First-principles data

Crystal & Symmetry & Method & Remark & Result \\
\hline
AgHg2InTe4 & I-42m & LC-ωPBE & - & computed band gap E_g 4.85 eV \\
Sc2AgGa & Fm-3m & MACE-MPA-0 (machine-learned potential) & without LO-TO splitting & highest phonon wavenumber at q = 0 (without LO–TO splitting) 189 cm-1 \\
Be5Zr & P6/mmm & DFT (r2SCAN) & - & DOS near E_F (about ±0.2 eV) 0.260 states/eV per atom; direction-averaged Drude plasma frequency 3.576 eV; Drude ħω_p (ab-plane component) 3.528 eV; intraband plasma frequency ω_p (E ∥ c) 3.672 eV; orientation-averaged ρλ product 19.32 10⁻¹⁶ Ω m²; ab-plane ρ × λ 19.19 10⁻¹⁶ Ω m² \\
CaZnMg2O4 & Pmm2 & HISS & - & computed band gap E_g 5.30 eV \\